First-principles data

According to r²SCAN-D4//ωB97X-D3(BJ), gaseous Zr(NEtMe) (name: (ethylmethylamido)zirconium) (remark: not checked against measurements; a ground state's spin is unsure) has a vertical ionization potential of 5.50 eV, an adiabatic ionisation energy to the rearranged cation of 5.38 eV, an EA_vert of 0.51 eV and an EA_ad of 0.61 eV.
At the r²SCAN-D4//ωB97X-D3(BJ) level, gaseous La(OMe)3 (name: trimethoxolanthanum) (remark: not checked against measurements) shows a vertical ionization potential of 8.13 eV, an adiabatic ionization energy of 7.98 eV, an EA_vert of 0.40 eV, an EA_ad of 0.47 eV and a VDE of the anion of 0.58 eV.
At the r²SCAN-D4//ωB97X-D3(BJ) level, gaseous MoF3 (name: molybdenum trifluoride) (remark: not checked against measurements) shows a vertical ionization potential of 9.66 eV, an adiabatic ionization energy of 9.31 eV and an EA_vert of 0.91 eV.
According to r²SCAN-D4//ωB97X-D3(BJ), gaseous NbI3 (name: niobium triiodide) (remark: not checked against measurements) has a vertical ionization potential of 7.28 eV, an adiabatic ionization energy of 7.31 eV and an EA_ad of 2.45 eV.
According to B2GP-PLYP-D3(BJ)//ωB97X-D3(BJ), gaseous SiMe2(OiPr) (name: isopropoxodimethylsilicon) (remark: not checked against measurements) has a vertical ionization potential of 7.02 eV, an adiabatic ionization energy of 5.76 eV, an EA_vert of 0.26 eV, an EA_ad of 0.89 eV and a VDE of the anion of 1.54 eV.
According to B2GP-PLYP-D3(BJ)//ωB97X-D3(BJ), gaseous YCl2(OEt) (name: dichloro(ethoxo)yttrium) (remark: not checked against measurements) has a vertical ionization potential of 10.52 eV, an adiabatic ionization energy of 9.67 eV, an EA_vert of 0.92 eV, an EA_ad of 1.08 eV and a VDE of the anion of 1.28 eV.
According to ωB97M-V//ωB97X-D3(BJ), gaseous BCl(PH3) (name: chloro(phosphine)boron) (remark: not checked against measurements; a ground state's spin is unsure; the neutral has a lower form) has a vertical ionization potential of 9.11 eV, an adiabatic ionization energy of 7.11 eV and an adiabatic electron affinity (rearranged anion) of 2.98 eV.
According to PBE0-D3(BJ)//ωB97X-D3(BJ), gaseous YS (name: yttrium monosulfide) (remark: not checked against measurements) has a vertical ionization potential of 6.36 eV, an adiabatic ionization energy of 6.34 eV, an EA_vert of 1.45 eV, an EA_ad of 1.50 eV and a VDE of the anion of 1.53 eV.
According to PBE0-D3(BJ)//ωB97X-D3(BJ), gaseous MoCl5 (name: molybdenum pentachloride) (remark: not checked against measurements) has a vertical ionization potential of 9.25 eV, an adiabatic ionization energy of 9.17 eV, an EA_vert of 3.75 eV, an EA_ad of 4.10 eV and a VDE of the anion of 4.24 eV.
According to PBE0-D3(BJ)//ωB97X-D3(BJ), gaseous CF2ICF2I (name: tetrafluoro-1,2-diiodoethane) has a vertical ionization potential of 9.62 eV.
According to CCSD(T)//ωB97X-D3(BJ), gaseous [LiBr]2 (name: lithium bromide dimer) (remark: not checked against measurements) has a vertical ionization potential of 10.14 eV, an adiabatic ionization energy of 9.00 eV, an EA_vert of 0.12 eV, an adiabatic electron affinity (rearranged anion) of 0.24 eV and a vertical detachment energy (VDE) of the structurally rearranged anion of 1.45 eV.
At the CCSD(T)//ωB97X-D3(BJ) level, gaseous ZrCl(OH) (name: chloro(hydroxo)zirconium) (remark: not checked against measurements; a ground state's spin is unsure; not a one-electron transition, so may not be a spectrum's first strong band) shows a vertical ionization potential of 7.03 eV.
According to PBE0-D3(BJ)//ωB97X-D3(BJ), gaseous MoHCl2 (name: dichlorohydridomolybdenum) (remark: not checked against measurements) has a vertical ionization potential of 8.99 eV, an adiabatic ionization energy of 8.77 eV, an EA_vert of 1.78 eV, an EA_ad of 2.40 eV and a VDE of the anion of 2.88 eV.
At the r²SCAN-D4//ωB97X-D3(BJ) level, gaseous FeCl2 (name: iron dichloride) (remark: not checked against measurements) shows a vertical ionization potential of 9.76 eV, an adiabatic ionization energy of 9.61 eV, an EA_vert of 2.08 eV, an EA_ad of 2.07 eV and a VDE of the anion of 2.17 eV.
According to CCSD(T)//ωB97X-D3(BJ), gaseous HfF3(NH2) (name: amidotrifluorohafnium) (remark: not checked against measurements) has a vertical ionization potential of 10.65 eV, an adiabatic ionization energy of 9.97 eV, an EA_ad of 0.14 eV and a VDE of the anion of 1.67 eV.
According to ωB97M-V//ωB97X-D3(BJ), gaseous TaO(OMe) (name: methoxooxotantalum) (remark: not checked against measurements; spin-contaminated) has a vertical ionization potential of 7.48 eV, an adiabatic ionization energy of 7.35 eV, an EA_vert of 0.82 eV, an EA_ad of 1.08 eV and a VDE of the anion of 1.40 eV.
At the PBE0-D3(BJ)//ωB97X-D3(BJ) level, gaseous AlMe(OSiMe3) (name: methyl(trimethylsiloxo)aluminium) (remark: not checked against measurements) shows a vertical ionization potential of 7.23 eV, an adiabatic ionisation energy to the rearranged cation of 6.15 eV, an EA_vert of 0.72 eV, an EA_ad of 1.04 eV and a VDE of the anion of 1.39 eV.
At the PBE0-D3(BJ)//ωB97X-D3(BJ) level, gaseous SnMe(SiH3) (name: methyl(silyl)tin) (remark: not checked against measurements) shows a vertical ionization potential of 7.91 eV, an adiabatic ionisation energy to the rearranged cation of 7.08 eV, an EA_vert of 1.28 eV, an EA_ad of 1.40 eV and a VDE of the anion of 1.45 eV.
According to PBE0-D3(BJ)//ωB97X-D3(BJ), gaseous Si(NH2)(NMe2)2 (name: amidobis(dimethylamido)silicon) (remark: not checked against measurements) has a vertical ionization potential of 6.22 eV, an adiabatic ionization energy of 5.09 eV, an EA_vert of -0.01 eV, an EA_ad of 0.83 eV and a VDE of the anion of 1.53 eV.
At the PBE0-D3(BJ)//ωB97X-D3(BJ) level, gaseous BCl2(OtBu) (name: (tert-butoxy)dichloroborane) (remark: not checked against measurements) shows a vertical ionization potential of 10.44 eV and an adiabatic ionization energy of 9.91 eV.
According to B2GP-PLYP-D3(BJ)//ωB97X-D3(BJ), gaseous GaH(NMe2) (name: (dimethylamido)hydridogallium) (remark: not checked against measurements) has a vertical ionization potential of 7.69 eV, an adiabatic ionization energy of 6.50 eV, an EA_vert of 0.73 eV, an EA_ad of 1.24 eV and a VDE of the anion of 1.59 eV.
At the ωB97M-V//ωB97X-D3(BJ) level, gaseous P(OH)3 (name: trihydroxyphosphine) (remark: not checked against measurements) shows a vertical ionization potential of 9.92 eV, an adiabatic ionization energy of 8.90 eV, an adiabatic electron affinity (optimised anion fragmented but still loosely held together) of 0.03 eV and a vertical detachment energy (VDE) of the anion as a loosely bound fragment complex of 0.97 eV.
According to B2GP-PLYP-D3(BJ)//ωB97X-D3(BJ), gaseous Si(iBu)F3 (name: trifluoro(isobutyl)silane) (remark: not checked against measurements) has a vertical ionization potential of 11.48 eV and an adiabatic ionization energy of 10.37 eV.
According to B2GP-PLYP-D3(BJ)//ωB97X-D3(BJ), gaseous TiCl2(NMe2)2 (name: dichlorobis(dimethylamido)titanium) (remark: not checked against measurements) has a vertical ionization potential of 8.61 eV, an EA_vert of 0.46 eV, an EA_ad of 1.17 eV and a VDE of the anion of 1.54 eV.